[DFT (r2SCAN)] monoclinic hafnium tantalum carbide HfTa7C8 in P2/m, neutral Hf-on-Ta antisite (Hf_Ta) (site 5 of 5), supercell size: 32 atoms: density of states N(E) averaged over approximately EF ± 0.4 eV = 0.280 states/eV per atom
[hybrid DFT (HSE06)] Zr4GaGeC2 in P-6m2, neutral Zr interstitial, 32-atom cell: density of states N(E) averaged over approximately EF ± 0.4 eV = 0.315 states/eV per atom